Compound  Space group  Case  Functional  Remark  Formation energy [eV]
Mg6CrNiO8  P4/mmm  neutral vacant O site (next to 2 Cr and 4 Mg), 32-atom cell, from the pure elements  DFT (r2SCAN)  -  6.03
MoCrC  P3m1  neutral Cr-on-Mo antisite, 27-atom cell, from the pure elements  DFT (LDA)  doubtful: it includes the strain energy of another functional's geometry  0.33
Sc5AlN6  Pmmm  neutral O interstitial, 48-atom cell, from the pure elements  hybrid DFT (HSE06)  doubtful: it includes the strain energy of another functional's geometry  0.02
CaCu3Sn4O12  Im-3  neutral vacant Sn site, 40-atom cell, from the pure elements  SevenNet-0 (machine-learned potential)  -  5.85
KH3Cu2P2O8F2  C2/m  neutral O vacancy (site 1 of 3), 36-atom cell, from the pure elements  r2SCAN+D3(BJ)  doubtful: the run may have ended in a false, metastable or unconverged electronic or spin state  3.53
W4Mo3CrC8  Amm2  neutral vacant Mo site (site 3 of 3), 32-atom cell, from the pure elements  PET-OMat-S (machine-learned potential)  -  5.79
In2Ga4AlSb7  Imm2  neutral In-on-Sb antisite (next to 1 Al and 3 Ga), 28-atom cell, from the pure elements  DFT-PBEsol  -  1.42
Sr3FeN3  P63/m  neutral vacant N site, 28-atom cell, from the pure elements  WC  doubtful: it includes the strain energy of another functional's geometry  2.99
Sr2IrAuIn4  Amm2  neutral In-on-Au antisite, 32-atom cell, from the pure elements  DFT-PBEsol  -  0.92
Ni3AgAl4  P4/mmm  neutral vacant Ni site (site 2 of 2), 32-atom cell, from the pure elements  MACE-MPA-0 (machine-learned potential)  -  1.29
Y3Ni8Ag  Cm  neutral vacant Y site (next to 1 Ag, 12 Ni and 3 Y), 36-atom cell, from the pure elements  r2SCAN+rVV10  -  2.42
NiZn2O4  Imma  neutral O vacancy (next to 2 Ni and 2 Zn), 28-atom cell, from the pure elements  r2SCAN-L  doubtful: it includes the strain energy of another functional's geometry  1.82
RhCo3N  Pm-3m  neutral Co-on-Rh antisite, 40-atom cell, from the pure elements  DFT (LDA)  doubtful: it includes the strain energy of another functional's geometry  0.14
CoPdNi14  Amm2  neutral vacant Ni site (site 3 of 7), 48-atom cell, from the pure elements  PET-OMat-S (machine-learned potential)  -  1.56
RuPt2CuAl2  P-4m2  neutral Al interstitial, 24-atom cell, from the pure elements  DFT-PBEsol  -  -3.21
Fe7Ni  I4/mmm  neutral vacant Fe site (site 1 of 3), 32-atom cell, Fe-rich  DFT (r2SCAN)  -  1.58
BaHgSnS4  Ama2  neutral Sn-on-Hg antisite, 28-atom cell, from the pure elements  r2SCAN+D3(BJ)-ATM  -  0.05
Hf3Cu2Zn3  P-62m  neutral Cu-on-Zn antisite, 24-atom cell, from the pure elements  DFT (r2SCAN)  -  0.27
Sr6AgIn  C2/m  neutral vacant Ag site, 32-atom cell, from the pure elements  hybrid DFT (HSE06)  doubtful: it includes the strain energy of another functional's geometry  0.60
Si3Ge2Sn  Pm  neutral Sn-on-Si antisite (site 3 of 6), 24-atom cell, from the pure elements  DFT (LDA)  doubtful: it includes the strain energy of another functional's geometry  0.14
Pd14CuBi  Amm2  neutral Bi-on-Pd antisite (site 7 of 7), 32-atom cell, from the pure elements  hybrid DFT (HSE06)  doubtful: it includes the strain energy of another functional's geometry  -1.37
Y2MnCuC  P4/mmm  neutral Cu-on-Mn antisite, 30-atom cell, from the pure elements  SevenNet-0 (machine-learned potential)  not the ground state  0.16
MgLa2YN  P4/mmm  neutral vacant La site, 30-atom cell, from the pure elements  DFT (r2SCAN)  -  2.24
VZn3Ga3  R-3m  neutral vacant vanadium site, 28-atom cell, from the pure elements  MS-B86bl  doubtful: it includes the strain energy of another functional's geometry  2.38